When rhombohedral Mn2PI (space group R-3m, rhombohedral) is calculated with DFT-PBE, the volume is 20.2 Å³/atom.

We ran SevenNet-0 (machine-learned potential) on LaLuCO (space group R3m) (-1.5% uniaxial strain along [0001]) and found that its volume is 16.5 Å³/atom.

When trigonal MgHgSeTe (space group P3m1, trigonal) is calculated with DFT-PBEsol, the volume is 30.9 Å³/atom.

When orthorhombic potassium yttrium hafnium oxide KYHf2O6 (space group Amm2, orthorhombic) is calculated with DFT-PBEsol, the volume is 13.6 Å³/atom.